Crystal; Space group; Method; Result
Cs3AcPu2S6; C2/m; r2SCAN+rVV10; "average Cs Bader charge 0.78 e; average Ac Bader charge 2.05 e; average Pu Bader charge 1.84 e; average S Bader charge -1.35 e"
Sr₃TcO₆; P2₁/c; r2SCAN meta-GGA; "nearest-neighbour bond length d(Tc–O) 1.88 Å; nearest-neighbour bond length d(Sr–O) 2.43 Å"
ScCo4Ge6; I-42m; r2SCAN meta-GGA; "average Sc Bader charge 1.63 e; average Co Bader charge -0.39 e; average Ge Bader charge -0.01 e"
LiAgPuO₄; Imma; r2SCAN+U; "on-site magnetic moment m_Ag -0.04 μB; on-site magnetic moment m_Pu 1.86 μB"
SrCaMg2In4; R-3m; r2SCAN meta-GGA; "ε″ (interband, 3 eV) 8.7; ε″ (interband, 5 eV) 3.7"
ErMoO₄Cl; C2/m; r2SCAN meta-GGA; ΔEf -2.8 eV atom⁻¹
La₂PtCuGe₄; Amm2; r2SCAN meta-GGA; "ε″ (interband, 0.5 eV) 74; ε″ (interband, 0.75 eV) 47; ε″ (interband, 1 eV) 36; ε″ (interband, 1.25 eV) 36; ε″ (interband, 1.5 eV) 22; ε″ (interband, 2 eV) 19"
TiTaNiPt; P4mm; r2SCAN meta-GGA; DOS at the Fermi level 0.53 per eV per atom
AgZnGa₆; C2/m; r2SCAN meta-GGA; "ε′(633 nm) -32; imaginary part of the dielectric constant at a wavelength of 633 nm 32"
FeCoNi₃; Cmcm; r2SCAN meta-GGA; "stiffness coefficient c44 170 GPa; stiffness coefficient c55 141 GPa; stiffness coefficient c66 134 GPa"
Ba₂HoPaSb₄; P2/m; r2SCAN+rVV10; ΔEf -1.1 eV atom⁻¹
trisilicon octachloride; F4̄3c; r2SCAN+rVV10; "average QTAIM atomic volume of Si 9.6 Å3; average QTAIM atomic volume of Cl 33.9 Å3"
CoNi₆Zn; P4/mmm; r2SCAN meta-GGA; "hyperbolic bandwidth 0.00 eV; average imaginary part of the interband relative permittivity (800–2500 nm) 59"
Sc₂PdCuIn₄; Amm2; r2SCAN meta-GGA; cell volume per atom 20 Å^3/atom
Zr2Pd2GaSb; I-42d; r2SCAN meta-GGA; "Pugh's ratio B/G 2.25; longitudinal sound velocity 5.12 km/s; transverse elastic wave velocity vt 2.70 km/s; Debye-averaged speed of sound 3.02 km/s; Debye temperature 329 K; minimum lattice thermal conductivity 0.78 W m-1 K-1"
LaPtGaAl₂; I4mm; r2SCAN meta-GGA; "stiffness coefficient c11 165 GPa; stiffness coefficient c12 48.1 GPa; stiffness coefficient c13 76.5 GPa; stiffness coefficient c33 166 GPa; stiffness coefficient c44 51.6 GPa; stiffness coefficient c66 52.8 GPa"